Computed values

1. TaMoO5 [C2/c], (010) surface: r2SCAN+U γ_surf 0.72 J m-2
2. TaW2Mo (201) surface [C2/m, monoclinic]: r²SCAN γ_surf 3.53 J m-2
3. Na5Fe6O12 (001) surface [P-1, triclinic]: r2SCAN+U+rVV10 γ_surf 0.58 J m-2
4. GdHfO2N [Pnma], (001) surface: r²SCAN γ_surf 1.31 J m-2
5. TiVCo2SnBi (112) surface [P-4m2, tetragonal], no spin: r²SCAN γ_surf 1.81 J m-2
6. Y4WN4 [P4/nmm], (110) surface: r²SCAN γ_surf 1.37 J m-2
7. ReTe3 (101) surface [I4mm, tetragonal]: r2SCAN+rVV10 (remark: perhaps lowered by a distortion) γ_surf 0.12 J m-2
8. norbergite-type Al3BO6 (101) surface: r²SCAN γ_surf 1.67 J m-2
9. Zn2PdO3 (101) surface [P42/mmc, tetragonal]: r²SCAN γ_surf 1.24 J m-2
10. Ac5Si3 (0001) surface [P63/mcm, hexagonal], another cut: r²SCAN γ_surf 0.74 J m-2
11. Sr3Y2Mo3O6N6 (211) surface [Ia-3, cubic]: r²SCAN (remark: perhaps lowered by a distortion) γ_surf 1.49 J m-2
12. Ti3O [P63/mmc], (10-13) surface: r²SCAN γ_surf 1.95 J m-2